Simulation summary

The recoil ejection of Cl from the surface of bare p(2×2) buckled-dimer (100) surface of silicon modified by adding 3.4 HCl per square nanometer (outermost Cl coordinated to 1 Si of the surface, one run after a 5.032 eV kick straight out along the normal, lateral cell area 1.18 nm², 0 K) was studied in r2SCAN molecular dynamics, where its restoring force on the chlorine atom at t = 10.18 fs equals 2.63 eV/Å, its restoring force on the chlorine atom at t = 22.54 fs equals 2.33 eV/Å, its restoring force on the chlorine atom at t = 37.94 fs equals 1.82 eV/Å, its restoring force on the chlorine atom at t = 55.54 fs equals 1.06 eV/Å, its restoring force on the chlorine atom at t = 79.74 fs equals 0.42 eV/Å and its restoring force on the chlorine atom at t = 108.34 fs equals 0.21 eV/Å.